{"compound": "adsorbed CH3 on Ru(10-15) bearing 0.6 preadsorbed 4-isopropyltoluene (p-cymene) molecules per nm²", "system": "1.69 nm² cell, cymene: p-cymene", "method": "optB88-vdW//rev-vdW-DF2", "remark": "the same calculation in rev-vdW-DF2 missed its lab check on clean surfaces; the search may have missed a lower arrangement of the layer; the clean surface's cell may differ in width", "E_ads − E_ads(clean surface), positive if weaker [eV]": 0.02}
{"compound": "MoO2(acac)2 adsorbed on Mo(321) precovered with 5.4 CH3 per nm²", "system": "1.67 nm² cell, acac: acetylacetonate", "method": "rev-vdW-DF2", "remark": "this method missed its lab check on clean surfaces; the layer rearranges into a higher form than its reference, and a lower one may exist; an adsorbed state may be short-lived; the search may have missed a lower arrangement of the layer; it binds differently on the clean surface", "E_ads − E_ads(clean surface), positive if weaker [eV]": 2.36}
{"compound": "O2 adsorbed on Rh(111) precovered with 3.0 PF3 per nm²", "system": "1.01 nm² cell", "method": "r2SCAN+rVV10//rev-vdW-DF2", "remark": "the same calculation in rev-vdW-DF2 missed its lab check on clean surfaces; an adsorbed state may be short-lived; the slab's lower magnetic state isn't used", "E_ads − E_ads(clean surface), positive if weaker [eV]": -0.01}